First-principles data

| Crystal | Space group | System | Functional | Remark | Result |
|---|---|---|---|---|---|
| HfO2 | Pca21 | Y on Hf's site, net spin 1 μB at charge 0 and 0 μB at charge -1 | HISS | the same atoms are lower as another defect | configuration-coordinate difference ΔQ between the q = 0 and q = -1 equilibrium geometries 3.52 amu^½ Å; largest atomic displacement between the 0 and -1 charge states 0.16 Å |
| β-trisilicon tetranitride | - | Ge_N, on N bonded to 3 Si at 1.74 Å on average, magnetization 1 μB per cell at charge -2 and 0 μB per cell at charge -3 | r²SCAN | it has rearranged away from the named sites; one charge is never the lowest (negative U) | configuration-coordinate difference ΔQ between the q = -2 and q = -3 equilibrium geometries 2.03 amu^½ Å; largest atomic displacement between the -2 and -3 charge states 0.18 Å |
| Si (elemental silicon) | - | O_i–Va_Si, spin magnetic moments of 0 and 1 μB in charge states 0 and -1, respectively | DD-r²SCAN | - | configuration-coordinate difference ΔQ between the q = 0 and q = -1 equilibrium geometries 2.00 amu^½ Å; largest atomic displacement between the 0 and -1 charge states 0.16 Å |
| 4H-carborundum | - | Mg_Si, at the k site of Si, total magnetic moment 1 μ_B for q = -1 and 0 μ_B for q = -2 | HSE | - | configuration-coordinate difference ΔQ between the q = -1 and q = -2 equilibrium geometries 0.76 amu^½ Å; largest atomic displacement between the -1 and -2 charge states 0.07 Å |
| GaN (gallium mononitride) | - | Va_N–Si_Ga, spin state with total moment 1 μB for defect charge +3 and 0 μB for defect charge +2, metastable form of the defect at charge +2 | DD-r²SCAN | one charge is never the lowest (negative U); the pair isn't bound at some charges | configuration-coordinate difference ΔQ between the q = +3 and q = +2 equilibrium geometries 3.65 amu^½ Å; largest atomic displacement between the +3 and +2 charge states 0.24 Å |
| interstitial-type O defect near the boundary of non-crystalline Al2O3 on non-crystalline InGa3Zn2O8 | - | 6.4 Å into the amorphous InGa3Zn2O8 from interface 2, bonded to 1 O at charge +2, bonded to 1 Ga + 2 In + 1 Zn at charge -2 | HSE | one site in one model; a metastable level; the glass itself may hold the carrier; the defect moves or rebonds away from this site; this method missed its lab check; includes rebonding | configuration-coordinate difference ΔQ between the 0 and -1 charge states 15.6 amu^½ Å |
| zinc-blende Si0.5Ge0.5 | - | Va_Si–Ga_Si, alloy with ordered site occupancy, spin-only moment 1 μ_B at charge state -2, 0 μ_B at charge state -3 | HSE | the same atoms are lower as another defect; the pair isn't bound at some charges | configuration-coordinate difference ΔQ between the q = -2 and q = -3 equilibrium geometries 2.42 amu^½ Å; largest atomic displacement between the -2 and -3 charge states 0.13 Å |
| C | Fd-3m | F on C's site, net spin 1 μB at charge +2 and 0 μB at charge +1 | HISS | may be a broken-symmetry spin state | configuration-coordinate difference ΔQ between the q = +2 and q = +1 equilibrium geometries 1.68 amu^½ Å; largest atomic displacement between the +2 and +1 charge states 0.35 Å |
| alpha-quartz silicon(IV) oxide | - | Hg_Si, spin magnetic moments of 1 and 0 μB in charge states +1 and 0, respectively | HSE | it has rearranged away from the named sites; the same atoms are lower as another defect | configuration-coordinate difference ΔQ between the q = +1 and q = 0 equilibrium geometries 2.46 amu^½ Å; largest atomic displacement between the +1 and 0 charge states 0.17 Å |
| InGaZnO4 | P2/m | Ag on Ga's site, with its cations ordered, net spin 1 μB at charge -1 and 0 μB at charge -2 | r²SCAN | one charge would lose its carrier to a band | configuration-coordinate difference ΔQ between the q = -1 and q = -2 equilibrium geometries 3.42 amu^½ Å; largest atomic displacement between the -1 and -2 charge states 0.35 Å |
| vacant O site near the boundary between SiO2 and GaN(1-100) | - | within a-SiO2, 5.4 Å beyond interface 2, first shell of 2 Si | HSE | one site in one model; this method missed its lab check; includes rebonding | configuration-coordinate difference ΔQ between the +2 and 0 charge states 15.0 amu^½ Å |
| beta-gallium sesquioxide | - | N_i, spin state with total moment 1 μB for defect charge 0 and 0 μB for defect charge -1, metastable form of the defect at charge -1 | HISS | - | configuration-coordinate difference ΔQ between the q = 0 and q = -1 equilibrium geometries 3.25 amu^½ Å; largest atomic displacement between the 0 and -1 charge states 0.40 Å |
| ordered Hf0.5Zr0.5O2 | Pc | Co_Hf, spin state with total moment 2 μB for defect charge +1 and 3 μB for defect charge 0, metastable form of the defect at charge 0 | r²SCAN | the same atoms are lower as another defect | configuration-coordinate difference ΔQ between the q = +1 and q = 0 equilibrium geometries 3.01 amu^½ Å; largest atomic displacement between the +1 and 0 charge states 0.32 Å |
| cubic diindium trioxide | - | Va_In, on In bonded to 6 O at 2.19 Å on average, magnetization 1 μB per cell at charge 0 and 0 μB per cell at charge -1 | DD-r²SCAN | one charge is never the lowest (negative U) | configuration-coordinate difference ΔQ between the q = 0 and q = -1 equilibrium geometries 3.42 amu^½ Å; largest atomic displacement between the 0 and -1 charge states 0.13 Å |
| interstitial H near the interface of nitrided SiO2 on 4H-SiC(11-20) | - | 6.8 Å into the 4H-SiC from interface 2, bonded to 1 C at charge +1, bonded to 4 Si at charge -1 | HSE | one site in one model; this method missed its lab check; includes rebonding | configuration-coordinate difference ΔQ between the +1 and -1 charge states 3.5 amu^½ Å |